Calculated properties

Randomly placed F atoms on Si sites in orthorhombic nickel monosilicide (space group Pnma) (12.0 defects per 100 lattice sites, i.e. 24% of the Si sublattice) was studied in DFT (PBEsol) (remark: the lattice partly rebuilt itself on relaxing; a cell changed shape, which a film might not allow; not fully relaxed), where its density equals 5.94 g cm⁻³ and its volume change relative to the perfect crystal with the same number of lattice sites (uncertainty at least 0.5 percentage points) equals -0.1 %.

rutile GeO2 (P42/mnm) with Sb on 4.17% of the Ge sites (1.5×10²¹ cm⁻³) (periodic array of neutral dopants, at the undoped r2SCAN lattice, no spin-orbit coupling) was studied in TASK on r2SCAN geometries (remark: the same calculation in HSE06 missed its lab check; the Fermi level is uncertain), where its Fermi level with the valence band maximum set to zero equals 4.471 eV and its doping-induced increase in optical bandgap equals 1.328 eV.

Within rev-vdW-DF2//r2SCAN+rVV10, the reaction O-H* + O-TiI3* → (O)2TiI2* + HI (later ligand exchange; following O-H* + TiI4 → O-TiI3* + HI; the grafted Ti is bonded to one O and one OH of the surface) on amorphous SiO₂ with 4.1 OH/nm² (surface cell area 1.45 nm²) (remark: not checked against measurements; one patch of a glass that a learned potential made) is found to have a reaction energy with products at infinite separation of 0.31 eV, a reaction energy to the adsorbed products, before desorption of 0.07 eV and a desorption energy E_des (gaseous product) of 0.24 eV.

Within HSE06 ΔSCF on r2SCAN+rVV10 geometries, an N atom (bonded to 2 C and Zr, and to Hf of the surface; N-C 1.46 to 1.48 Å, N-Zr 2.37 Å, N-surface Hf 2.37 Å) of intact adsorbed ZrCp(NMe2)3 on clean (1̄11) face of HfO₂ in the monoclinic phase (surface coverage 0.76 nm⁻²) (remark: not checked against measurements) is found to have a N 1s chemical shift relative to N bonded to 2 C and Zr in gaseous cyclopentadienyltris(dimethylamido)zirconium, averaged over 3 such atoms of 0.47 eV.

Within r2SCAN meta-GGA, diffusion of the B interstitial or interstitialcy along the Σ5 (210)[001] symmetric tilt grain boundary in diamond-cubic Si (defect charge state 0) (remark: not checked against measurements; a filled level lies in the conduction band, so the defect's own charge may not be the cell's) is found to have an excess migration barrier over bulk for the easiest direction of 0.79 eV and a migration barrier in the easiest direction minus the bulk's, plus the segregation energy of -0.38 eV.

Within r2SCAN meta-GGA, the point defect W_Al in trigonal Ni₂Al₃ (space group P3̄m1) (lowest-energy inequivalent site) (remark: not checked against measurements) is found to have a heat of solution of tungsten (references: bulk W and bulk Al) of 2.58 eV.

the gas-phase reaction MoBr₄ + H₂O₂ → Mo(OOH)Br₃ + HBr was studied in transition-state theory with Eckart tunneling on PBE0-D3(BJ)//ωB97X-D3(BJ) (remark: the same calculation in ωB97M-V missed its lab check on rates), where its log₁₀ of the second-order rate constant (cm³ molecule⁻¹ s⁻¹) in the infinite-pressure limit at 100 °C equals -16.3, its log₁₀ of the second-order rate constant (cm³ molecule⁻¹ s⁻¹) in the infinite-pressure limit at 200 °C equals -15.7, its log₁₀ of the second-order rate constant (cm³ molecule⁻¹ s⁻¹) in the infinite-pressure limit at 300 °C equals -15.4 and its log₁₀ of the second-order rate constant (cm³ molecule⁻¹ s⁻¹) in the infinite-pressure limit at 400 °C equals -15.1.

Within ωB97M-V/SMD//B3LYP-D4, the third intermediate (INT3) of Si–O bond cleavage by the F⁻ anion in water, SiF₃–OSi(OH)₃ SiO₂ model cluster (2 further explicit waters, etchant at 1 mol/L, associative path; at this point: adduct) is found to have a bond order (Wiberg) of the Si–O linkage to the departing fragment of 0.20, an IAO partial charge of the central Si of 2.00 e and an IAO atomic charge on the departing O atom of -0.85 e.

Within RPBE, cubic zirconium carbide (space group Fm3̄m) (under (001)[110] shear, all other stress components relaxed) is found to have a τ_true(γ = 1.4%) of 2.08 GPa, a τ_true(γ = 3.5%) of 5.21 GPa, a τ_true(γ = 7%) of 10.3 GPa, a τ_true(γ = 10.5%) of 15.0 GPa, a τ_true(γ = 14%) of 19.2 GPa and a τ_true(γ = 17.5%) of 22.6 GPa.

Within rev-vdW-DF2//r2SCAN+rVV10, the etch step (*Ge)SiI3 + I(g) → *Ge• + SiI4(g) (I• breaking the last Si-Ge back bond, from the Si side) on Ge(111), with one H on each top Ge atom (1.25 nm² cell) (remark: not checked against measurements; without the halogen atom's spin-orbit coupling) is found to have an initial-state adsorption energy E_ads (negative values indicate binding) of -0.46 eV and a ΔE (separated reactants → separated products, best site) of -0.41 eV.

Within RPBE on r2SCAN geometries, Bi_Nb in a-NbN (mean across local environments, one per site) (remark: not checked against measurements; a learned potential made the glass; some hops differ from the host atom's; sites were chosen for an easy hop of the host's atom) is found to have a binding energy of the solute–V_Nb pair at neighbouring sites (positive = bound) of 0.44 eV and a vacancy-assisted diffusion activation energy measured from the Nb self-diffusion value (difference of migration barriers, less the binding to the vacancy) of -1.49 eV.

Within LC-ωPBE-D3(BJ)/SMD//B3LYP-D4, hydrolysis of the Si–O bond in the SiO₂ cluster model Si(OH)F₂-OSiH₃ by H2O in aqueous solution (1 further explicit water, in pure water, associative path) (remark: this method missed its lab check) is found to have a relative Gibbs energy of the post-reaction complex (25 °C, separated reactants as zero) of 22.8 kJ/mol.

Within r2SCAN meta-GGA, Cu substituted for Mo at the coincidence interface of tetragonal MoSi₂(110) and the Ti(0001) surface (solute coverage 1 atom per 0.71 nm², 4:9 coincidence cell, 0.1° rotation, Ti strained 2.8% and 2.5%) (remark: not checked against measurements; an idealized interface, with no sites tried inside the Ti; the conductor would break within itself first) is found to have a surface segregation energy of the solute from a substitutional site in bulk MoSi₂ to the Ti fracture surface, negative when segregation is favorable of -1.36 eV.

the reaction Pt(CH3)3(Cp)* → Pt(cyclo[CCHCHCHCH])(CH3)3* + H* on Si-terminated PtSi(011) (axes b < a < c) precovered with 3.8 CH3 per nm² (1.58 nm² surface supercell) was studied in rev-vdW-DF2 (remark: this method missed its lab check on clean surfaces' barriers; it binds differently on the clean surface), where its transition-state energy relative to that on the clean surface, both referenced to the gas phase equals -0.29 eV.

gaseous Ga(acac)3 (name: tris(acetylacetonato)gallium) was studied in G0W0@ωB97X-D3(BJ)//ωB97X-D3(BJ) (remark: not checked against measurements), where its binding energy of occupied level 32 counted down from the HOMO, degenerate levels counted once equals 31.6 eV.

gaseous SbMe2(NiPr2) (name: (diisopropylamido)dimethylantimony) was studied in ωB97X-D3(BJ), where its central atom–ligand distance d(Sb–C) equals 2.144 Å, its distance between the antimony and nitrogen atoms equals 2.013 Å, its carbon–antimony–carbon angle equals 94 deg, its smallest carbon–antimony–nitrogen angle equals 97 deg and its largest ∠C–Sb–N equals 99 deg.